Computed values

Calculations on a (110) slab of K2MgAu9 [Pmmm] with RPBE (remark: on the KAu side of (110), next to Au, K and Mg) yield a RPBE energy barrier for O2 dissociation from the molecularly adsorbed state of 0.30 eV and an E_ads(dissociated O2, adjacent fragments, RPBE) of -1.93 eV.
Calculations on a (21-3) slab of Ni13Pd2 [P-1] with RPBE (remark: on (21−3), next to Ni) yield a RPBE energy barrier for O2 dissociation from the molecularly adsorbed state of 0.31 eV and a RPBE transition-state energy for O2 dissociation of -1.27 eV.